- Ca3V2O8 (C2/m, No. 12), uniaxial [010] strain of -2.25%, laterally clamped: GGA-PBEsol direction-averaged hole mass mh (harmonic mean) 2.290 mₑ, energy relative to the unstrained structure 3.248 meV atom⁻¹, uniaxial tensile stress (negative in compression) -3.511 GPa
- Zn4SnSiO8 (P3m1): GGA-PBEsol (remark: doubtful) direction-averaged hole mass mh (harmonic mean) 1.460 mₑ
- MgCd2Zn2O5 (I-4m2, No. 119): vdW-DF2 direction-averaged hole mass mh (harmonic mean) 0.449 mₑ
- CsHI2 (I4/mcm, No. 140): LDA direction-averaged hole mass mh (harmonic mean) 0.693 mₑ, arithmetic mean of the Voigt and Reuss shear moduli 4.66 GPa, VRH Young's modulus 12.48 GPa, C11 20.97 GPa, C12 12.04 GPa
- Ag2CuPO4 (P1, No. 1), -0.8% [001] uniaxial strain: LAK direction-averaged hole mass mh (harmonic mean) 2.822 mₑ
- C2H8IN (C2/m, No. 12), at 3 GPa: LDA (remark: doubtful) direction-averaged hole mass mh (harmonic mean) 2.433 mₑ
- antifluorite Mg2C, biaxially strained by -0.75% in the (001) plane: optB88-vdW direction-averaged hole mass mh (harmonic mean) 0.659 mₑ
- BaCu2TiS4 (I222, No. 23), at 4.5 GPa: LDA direction-averaged hole mass mh (harmonic mean) 0.309 mₑ